compound & symmetry & theory & result & experiment \\
\hline
Fe3Pt4Ga & Pmmm & PBEsol & density of states within about 0.2 eV of the Fermi level 0.640 states/eV per atom; spin polarisation near the Fermi level -41.44 %; largest spin moment on one atom 2.916 μB; magnetocrystalline anisotropy (positive for an easy axis) -0.400 meV/atom; magnetocrystalline anisotropy per volume (positive for an easy axis) -4.679 MJ/m³; orbital moment of the most magnetic element 0.071 μB & - \\
Fe₃YBa₂O₈ & P4/mmm, #123 & HSE06 & largest spin moment on one atom 4.253 μB & ordered moment = 3.8 μB (for Fe, 10 K, neutron diffraction) \\